Task: estimate the DFT-HSE06 result for the CuAcTeO₆(112̄0) surface [P312, trigonal] (5.2 Å thick layer).
Answer: net magnetization 0.00 μB/atom

Q: What does DFT-r2SCAN give for Ni₃MnMg₂ [P6₃/mmc, hexagonal]?
A: The net magnetization is 0.68 μB/atom.